crystal & symmetry & case & method & remark & mean electron effective mass [m_e] \\
\hline
tetragonal LuScCu2O2Se2 & P4mm, No. 99 & - & TASK & - & 1.44 \\
monoclinic silver antimony sulfide & C2/c, No. 15 & -1.2% biaxial strain parallel to (100) & DFT (PBEsol) & - & 0.42 \\
Li2BaSiO4 & I-42m & - & HSE06 hybrid DFT & - & 0.50 \\
TiSHI & R3m & - & mBJ & - & 1.57 \\
monoclinic MgZnTiO4 & Cm, No. 8 & - & WC & doubtful & 2.35 \\
tetragonal Ag2AlBO4 & I-4, No. 82 & - & AK13 & - & 0.45 \\
tetragonal Mg2Ti2Ir2InAl & P-4m2, No. 115 & +1% biaxial strain parallel to (001) & r2SCAN meta-GGA & doubtful: two programs disagree under PBEsol & 1.77 \\
tetragonal Sr2OTe & P4/nmm, No. 129 & at 4 GPa & MGGAC & - & 0.35 \\
monoclinic magnesium germanium nitride & Cm, No. 8 & - & HSE06 hybrid DFT & - & 0.24 \\
trigonal MgCd3SSe3 & P3m1, No. 156 & -4.5% (0001) biaxial strain, out-of-plane dimension fixed & r2SCAN meta-GGA & - & 0.16 \\
CaNbVO6 & Cm & +4.5% shear strain between [010] and [100] & TASK & doubtful & 2.65 \\
Cs2SiF6 & Fm-3m & - & DFT-LDA & - & 0.49 \\
monoclinic Y2ScBiS6 & C2/m, No. 12 & - & WC & - & 0.35 \\
orthorhombic Au2SiSe3 & Cmc21, No. 36 & using the Ag2SiSe3 cell parameters & SCAN & - & 0.38 \\
orthorhombic PZT 50/50 & Pmm2, No. 25 & -0.75% biaxial strain parallel to (001) & DFT (PBEsol) & doubtful & 1.04 \\
rhombohedral Hg2Zn2S3Se & R3m, No. 160 & - & r2SCAN meta-GGA & - & 0.08 \\
hexagonal InB2N3 & P63/m, No. 176 & at 2 GPa & r2SCAN+rVV10 & - & 0.29 \\
tetragonal zinc indium selenide & P-42m, No. 111 & - & r2SCAN meta-GGA & - & 0.14 \\
SiSn & F-43m & +1.5% biaxial strain in the (111) plane & HSE06 hybrid DFT & - & 0.14 \\
ordered AlSe0.5S0.5 & - & two-dimensional crystal & LDA+SOC & - & 0.48 \\
rhombohedral SnGe6Se3Te4 & R3m, No. 160 & +1.5% biaxial strain parallel to (0001) & rev-vdW-DF2 & doubtful & 0.18 \\
KF & Fm-3m & - & DFT-LDA & - & 0.52 \\
triclinic CH3N3O2Se & P-1, No. 2 & - & DFT-LDA & doubtful & 3.42 \\
NaLi2CrF6 & R-3 & - & MS1 & doubtful & 7.76 \\
Pb3HgSSe3 & Cm & - & r2SCAN meta-GGA & - & 0.24 \\
monoclinic CH3Cl & P21/c, No. 14 & at 4 GPa & rev-vdW-DF2 & - & 1.21 \\
monoclinic Zn2Hf2GeO8 & C2/m, No. 12 & - & DFT-LDA & - & 0.41 \\
monoclinic K2Li2HfS4 & C2/m, No. 12 & under +3.38% shear between [010] and [001] & DFT (PBEsol) & doubtful & 0.48 \\
Sn4H8N2S2 & C2/c & -1% biaxial strain in the (001) plane & r2SCAN+rVV10 & - & 0.67 \\
orthorhombic ordered SrSe0.25Te0.75 & Cmmm, No. 65 & under uniaxial strain of +1.2% in the [100] direction & DFT (PBEsol) & doubtful & 0.34 \\
sulvanite copper niobium sulfide & - & - & optB88-vdW & - & 1.22 \\
Zn6SnS3Se4 & Cm & - & DFT (PBEsol) & doubtful & 1.06 \\